{"compound": "a parallel bilayer of HfSe2 in AbC BcA stacking", "system": "sites lettered from the bottom, anions in capitals", "method": "r²SCAN+rVV10", "d_int (distance between the layers' facing atomic planes) [Å]": 3.268, "in-plane rigid-layer mode frequency [1/cm]": 9.2, "rigid-layer compressional mode frequency [1/cm]": 25.7}
{"compound": "Si-terminated tetragonal MoSi2(112) with subsurface interstitial H", "system": "least tightly bound of 8 adsorbed H per cell (9.7 per nm²), incorporated at its most favorable site up to 2.15 Å into the slab, with the others kept on the surface", "method": "rev-vdW-DF2", "remark": "this method missed its lab check on pure metals", "energy relative to adsorbed H [eV]": 1.06}
{"compound": "bare Ru(0001) surface relative to amorphous SiO2 with 4.1 OH nm⁻²", "system": "initial uptake of MoCl5 after the inhibitor acetic acid (100 Pa; a layer with a one-molecule gap in each cell wherever it stays), precursor supplied at 10 Pa", "method": "transition-state theory on r²SCAN+rVV10 (no better than guessing on published processes)", "remark": "this method missed its lab check on sticking probabilities; first steps on ideal surfaces, not a film's selectivity; one patch of a glass that a learned potential made; the slab has a lower form; this approach missed its lab check on selectivity; uptake on Ru(0001) is rough", "log10 of the uptake rate ratio of Ru(0001) to SiO2 at 250 °C": 6.4}
{"compound": "interstitial Cu solute atom in hydrogen-containing amorphous silicon nitride (SiN:H, 20% H)", "system": "0 charge state, average over supercells", "method": "r²SCAN+rVV10 on r²SCAN geometries", "remark": "not checked against measurements; the glass is a bond-switching model; charge or spin leaves the guest in some cells; the guest binds to a flaw of the glass in some cells", "energy barrier to migrate 10 Å from the most stable site [eV]": 1.57}
{"compound": "SiI3CH2CHCH2* → CH2CHCH2* + SiI3* on Si-terminated PtSi(011) (b < a < c)", "method": "optB88-vdW//rev-vdW-DF2", "remark": "the same calculation in rev-vdW-DF2 missed its lab check; a much lower path may exist; only an estimate, as no saddle converged", "forward activation barrier from the adsorbed reactant [eV]": 1.41, "transition-state energy referenced to the vapor-phase reactant [eV]": -0.68}
{"compound": "clean TiN(100)", "system": "reaction Mo(PhEt)2 → C16H19Mo* + H* (by C-H scission, on the surface's metal atoms; Mo(PhEt)2 = bis(ethylbenzene)molybdenum), cell footprint 1.16 nm²", "method": "r²SCAN+rVV10", "remark": "this method missed its lab check on barriers; a structure isn't fully relaxed; crowded by its periodic images", "energy of the transition state with respect to the separated reactants [eV]": -0.07}
{"compound": "process SeO2Cl2(g) + e⁻ → SeOCl2(g) + O⁺(g) + 2e⁻", "method": "B2GP-PLYP-D3(BJ)//ωB97X-D3(BJ)", "remark": "not checked against measurements", "0 K thermochemical threshold energy [eV]": 15.78}
{"compound": "Si(100)-(2×1):Cl with one Cl per dimer Si atom", "system": "one impact of a neutral 15 eV Ar atom, incident along the normal, aimed at a point 0.1 Å from the middle of the widest gap between the top atoms, on a line that passes 1.90 Å from Si 1.2 Å below the top and 0.15 Å from Si 2.5 Å below the top, slab at 0 K, depths below the host's highest atom, negative above it", "method": "r²SCAN molecular dynamics", "remark": "the total energy wasn't well conserved; one trajectory, not a mean", "potential energy change ΔV at 533.4 fs along the trajectory [eV]": 7.42, "potential energy change ΔV at 575.4 fs along the trajectory [eV]": 7.75}
{"compound": "an O vacancy with added N near the interface of amorphous SiO2 on amorphous InGaZnO4", "system": "0.3 Å into the amorphous SiO2 from interface 1", "method": "hybrid DFT (HSE06)", "remark": "one site in one model; includes a wider rearrangement of the stack; this method missed its lab check", "+3/+1 CTL referenced to the VBM of amorphous InGaZnO4 [eV]": 1.67, "+1/-1 CTL referenced to the VBM of amorphous InGaZnO4 [eV]": 2.10}
{"compound": "polar orthorhombic (Pca2_1) Hf0.5Zr0.5O2, Si on 6.25% of cation sites, uncompensated O vacancies on 3.12% of O sites", "system": "zero pressure, one Hf15Zr15Si2O62 SQS", "method": "DFT (LDA)", "remark": "not checked against measurements", "computed band-gap energy (counting any defect levels) [eV]": 1.21}
{"compound": "F out-diffusion at Si-terminated CoSi2(111)", "system": "weakest-bound of 5 F adatoms per supercell (10.1 atoms/nm²), from its preferred site 2.58 to 5.16 Å below the surface to its preferred subsurface site in the top 2.58 Å, others still adsorbed", "method": "RPBE on rescaled rev-vdW-DF2 geometries", "remark": "not checked against measurements; the thin clean slab is slightly more stable with its upper planes slid", "overall electronic energy barrier (w/o ZPVE) [eV]": 0.45}
{"compound": "SiCl3CH3* on Ir(111)", "method": "RPBE//rev-vdW-DF2", "remark": "the same calculation in rev-vdW-DF2 missed its lab check", "E_ads (negative if bound) [eV]": 0.45, "formation energy ΔEf with respect to gaseous CH4, SiH4, HCl and H2 [eV]": -1.52}
{"compound": "tetragonal (P42/nmc) ZrO2 with Gd on 3.12% of the cation sites and Ta on 3.12% of the cation sites", "system": "stress-free, one quasi-random Zr30GdTaO64 cell", "method": "DFT-PBEsol", "remark": "not checked against measurements", "short lattice constant of the pseudocubic cell [Å]": 5.074, "median of the three pseudocubic lattice parameters [Å]": 5.079, "length of the longest pseudocubic cell edge [Å]": 5.187}
{"compound": "amorphous InGaZnO4", "system": "O atom (neighbours Zn at 2.04 Å (which has 4 O), In at 2.08 Å (5 O), Zn at 2.09 Å (4 O), In at 2.11 Å (5 O); 2.75 Å from the defect) at an O vacancy (charge 0; the missing O was bonded to 2 In and 1 Zn; nearest metals Zn at 1.7 Å, In at 1.8 Å, In at 2.2 Å, Zn at 2.7 Å and Zn at 3.1 Å), 1 eV broadening, energy scale calibrated to ZnO's measured peak", "method": "r²SCAN with half a core hole", "remark": "not checked against measurements; a learned potential made the glass", "O K-edge XANES peak height (absolute cross section, peak 1 of 3) [Mb]": 0.62, "absolute height of the 2nd of 3 peaks in the oxygen K-edge absorption spectrum [Mb]": 1.05, "oxygen K-edge X-ray absorption cross section at peak 3 of 3 [Mb]": 1.02}
{"compound": "pristine (010) facet of Pnma NiSi (smallest lattice constant b)", "system": "Si atom (in FSi; bonded to F, and to Ni and 2 Si of the surface) of reacted SiF2 (split into FSi (on Ni and Si) and F (on Si)), θ = 0.89 nm⁻²", "method": "r²SCAN on r²SCAN+rVV10 geometries", "remark": "the thin slab distorts; the surface is metastable, as it has a lower form; other products may be lower", "Bader charge on Si in the ground state [e]": 1.04, "q_Bader(Si) with the core hole (hole charge included) [e]": 0.17, "number of electrons gained by the adsorbate on core-hole formation from Bader analysis, which overestimates the charge transfer": 1.79}
{"compound": "B-Nb2O5", "system": "substitutional silicon impurity at the niobium site", "method": "DD-RSH-CAM", "remark": "this method missed its lab check", "highest stable charge q [e]": 3, "lowest stable charge state q [e]": -1}
{"compound": "EI fragmentation pathway CrH + e⁻ → Cr⁺ + H + 2e⁻ (gas phase)", "method": "PBE0-D3(BJ)//ωB97X-D3(BJ)", "remark": "not checked against measurements", "0 K thermochemical threshold energy [eV]": 9.13}
{"compound": "Zr", "space_group": "P63/mmc, hexagonal", "system": "I1-type BSF on (0001), 2% in-plane biaxial tension (strain)", "method": "DFT (r2SCAN)", "remark": "not checked against measurements", "fault energy per unit area [mJ/m²]": 177}
{"compound": "(0001) face of α-quartz (SiO2) carrying 9.7 geminal silanol groups per square nanometre", "system": "ordered monolayer of the aminosilane C22H49NSi (O-H* + R-SiMe2(NMe2) → O-SiMe2R* + HNMe2, R = octadecyl), packing density 3.25 molecules/nm², 2 per supercell", "method": "BEEF-vdW on rev-vdW-DF2 geometries", "remark": "this kind of calculation missed its lab check; such changes were mostly too negative", "WF shift vs. uncoated substrate (flat-band vacuum-level step) [eV]": -1.24}
{"compound": "Ga-doped 4H-SiC (P6₃mc, 1.56% of C sites substituted, 7.6×10²⁰ cm⁻³)", "system": "periodic neutral impurity centers of 3m symmetry, hexagonal site with a first shell of 4 Si, pristine r2SCAN lattice vectors, non-SOC calculation", "method": "HSE06 on r²SCAN geometries", "remark": "not checked against measurements; another form is close in energy, and other methods may prefer it", "computed ΔEg on doping (host-like band edges) [eV]": 0.127}
{"compound": "the reaction CO2* → CO* + O* on Rh(111) precovered with 6.0 O per nm²", "system": "1.01 nm² cell", "method": "RPBE//rev-vdW-DF2", "remark": "the barrier may be too high, as the path starts above the reactants' lowest state", "reverse activation barrier from the separately adsorbed products [eV]": 1.42, "transition-state energy referenced to the vapor-phase reactant [eV]": 1.94, "ETS(covered) − ETS(clean), both relative to the gas phase [eV]": 0.86}
{"compound": "reaction of [Al(H2O)6]³⁺ with C6H15NO3 in water to yield [Al(C6H16NO3)(OH)(H2O)4]³⁺ and H2O", "system": "ligand, in any protonation state: triethanolamine", "method": "PBE0-D3(BJ)/SMD//B3LYP-D4 with 12 explicit outer waters", "remark": "the same calculation in ωB97M-V/SMD missed its lab check; the method's mean absolute error on like measurements is 2.2 log units", "log10 of the stability constant at 25 °C": 4.8}
{"compound": "surface reaction Ru(C2H5)Cl(CO)3_ads → Ru(C2H4)Cl(CO)3_ads + H_ads on single-crystal Ru(0001)", "method": "r²SCAN+rVV10//rev-vdW-DF2", "remark": "the same calculation in rev-vdW-DF2 missed its lab check; a ligand is bound by another atom than usual; further bonds break past the saddle", "forward activation barrier from the adsorbed reactant [eV]": 0.99}
{"compound": "an isolated pair of neutral V and Xe atoms", "system": "lowest electronic state found, relative to the separate atoms", "method": "scalar-relativistic PBE0", "remark": "not checked against measurements", "interaction potential at an internuclear distance of 1.3 Å [eV]": 55.86, "interaction potential at an internuclear distance of 1.4 Å [eV]": 38.66, "interaction potential at an internuclear distance of 1.5 Å [eV]": 26.85, "interaction potential at an internuclear distance of 1.6 Å [eV]": 18.62, "interaction potential at an internuclear distance of 1.8 Å [eV]": 8.829, "interaction potential at an internuclear distance of 2 Å [eV]": 4.063}
{"compound": "a-InGaZnO (In:Ga:Zn = 3:1:1)", "system": "O atom (bonded to 3 In and 1 Ga at 1.84 to 2.35 Å), pristine, quenched model 2", "method": "HSE06 on r²SCAN geometries", "remark": "such values missed their lab check; a learned potential made the glass; the sign means little, as η is near 1", "C_Q(¹⁷O) [MHz]": 1.72}
{"compound": "gaseous Ge(SiH3)4", "system": "name: tetrakis(silyl)germane", "method": "ωB97M-V//ωB97X-D3(BJ)", "contribution of silicon 3p atomic orbitals to the molecular orbital that loses an electron on vertical ionization [%]": 41, "contribution of germanium 4p atomic orbitals to the molecular orbital that loses an electron on vertical ionization [%]": 37, "contribution of hydrogen 1s atomic orbitals to the molecular orbital that loses an electron on vertical ionization [%]": 17, "root-mean-square radius of the orbital emptied on vertical ionisation [Å]": 2.3}
{"compound": "dissociative ionization of gaseous TeO(OH)2 by electron impact to give TeO(OH) + OH⁺ + 2 e⁻", "method": "ωB97M-V//ωB97X-D3(BJ)", "remark": "not checked against measurements", "0 K thermochemical threshold energy [eV]": 16.13}
{"compound": "conversion of [MoO2(C2H4NO2)(OH)(H2O)] to [MoO2(C2H4NO2)(C2H5NO2)(OH)] in water with uptake of C2H5NO2 and release of H2O", "system": "ligand, in any protonation state: glycinate", "method": "ωB97M-V/SMD//B3LYP-D4 with 12 explicit outer waters", "remark": "not checked against measurements, and ωB97M-V/SMD's mean absolute error on binding constants is 1.8 log units", "log_10 K (25 °C)": 1.1, "standard Gibbs free energy of reaction at 25 °C [kJ mol⁻¹]": -6.4}
{"compound": "amorphous InZnO_x (In/Zn = 2/1)", "system": "O atom (of a hydroxyl; neighbours In at 2.16 Å (which has 6 O), In at 2.30 Å (6 O); H at 0.984 Å; 0.98 Å from the defect) at interstitial H (charge -1; as a hydroxyl; nearest metals Zn at 2.2 Å, In at 2.6 Å, Zn at 2.9 Å, In at 3.1 Å and In at 3.1 Å)", "method": "DFT (r2SCAN)", "remark": "such values missed their lab check; a learned potential made the glass; the structure isn't a minimum in HSE06; it may ionize in a larger cell; metals trap two of the electrons, and in HSE06 such forms are almost never as stable as charge +1; includes a lasting rearrangement of the glass", "C_Q(¹⁷O) [MHz]": -6.40, "electric-field-gradient (EFG) asymmetry η": 0.53}
{"compound": "outward hopping of O atoms at the RhAl(110) surface with Al/Rh termination", "system": "weakest-bound of 4 O adatoms per supercell (5.3 atoms/nm²), from its preferred site 2.15 to 4.3 Å below the surface to its preferred subsurface site in the top 2.15 Å, others still adsorbed", "method": "r²SCAN+rVV10 on rescaled rev-vdW-DF2 geometries", "remark": "not checked against measurements", "overall electronic energy barrier (w/o ZPVE) [eV]": 0.21}
{"compound": "(001)-oriented SrRuO3/P4mm-BaTiO3/SrRuO3 heterostructure with RuO2-terminated electrodes under short-circuit boundary conditions", "system": "17 cation planes thick, ending in BaO, cubic perovskite SrRuO3 strained to fit the film, abrupt single-domain model, with La in place of all the outermost cations at its top interface, polarized away from the top interface", "method": "RPBE on r²SCAN+rVV10 geometries", "remark": "not checked against measurements; sensitive to spin; a band edge is near the Fermi level in r2SCAN+rVV10, so carriers may spill into the film; sensitive to spin in the reference capacitor", "change in electron barrier height at the top interface relative to the stoichiometric interface [eV]": -0.59}
{"compound": "tetragonal SrTiO3", "space_group": "I4/mcm, tetragonal", "system": "substitutional zirconium impurity at the titanium site, charge 0, atom: O with 1 Ti at 1.93 Å, 1 Zr at 2.04 Å and 4 Sr at 2.64 to 2.97 Å, 2.0 Å from the defect", "method": "r²SCAN ΔSCF", "remark": "such values missed their lab check", "O 1s core-level shift relative to the same site in the perfect crystal [eV]": 0.12, "O 1s core-level binding energy shift relative to the average over O sites in the perfect crystal [eV]": 0.13, "O 1s BE shift due to initial-state effects, relative to the same lattice site in the pristine bulk [eV]": -0.04, "final-state relaxation contribution to the O 1s BE shift from the perfect-lattice value at the same site [eV]": 0.16}